Simulation summary

Q: What does one-shot HSE06 on r²SCAN+rVV10 orbitals and geometries give for a free-standing (101) film of 5 cation layers cut from tetragonal (P42/nmc) Hf0.5Zr0.5O2 (indexed on a 3.6 × 3.6 × 5.2 Å cell, Hf and Zr in alternate planes, with 1 × (O replaced by 2 Cl) on each face per 45 Å² cell) (remark: not checked against measurements; the k-mesh can miss a band edge)?
A: The electron affinity from the bulk CBM, averaged over both surfaces is 3.40 eV.

Task: estimate the r²SCAN+rVV10 result for a free-standing HfO2 slab (parent phase: tetragonal P42/nmc, orientation: (101), cation layers: 10) (indexed on a 3.6 × 3.6 × 5.2 Å cell, bare) (remark: not checked against measurements; the k-mesh can miss a band edge).
Answer: electron affinity from the bulk CBM, averaged over both surfaces 2.44 eV

Task: estimate the HSE06 on r²SCAN+rVV10 geometries result for a free-standing (112) film of 8 cation layers cut from tetragonal (P42/nmc) ZrO2 (indexed on a 3.6 × 3.6 × 5.2 Å cell, with 3 × (O replaced by NH) on each face per 37 Å² cell) (remark: not checked against measurements; sensitive to the arrangement of H; the k-mesh can miss a band edge).
Answer: electron affinity from the bulk CBM, averaged over both surfaces 0.48 eV

Task: estimate the one-shot HSE06 on r²SCAN+rVV10 orbitals and geometries result for a free-standing (001) film of 3 cation layers cut from rutile (P42/mnm) TiO2 (bare, held to its symmetry) (remark: not checked against measurements; one-shot gaps come out too wide in this compound; keeps its phase only while its symmetry is held; the k-mesh can miss a band edge).
Answer: electron affinity from the bulk CBM, averaged over both surfaces 2.69 eV